Calculated properties

At the r2SCAN level, O1 Pa1 S1 (P4/nmm) shows a hole mass (in the ab plane) of 3.3 m_e and a hole mass (along c) of 8.4 m_e.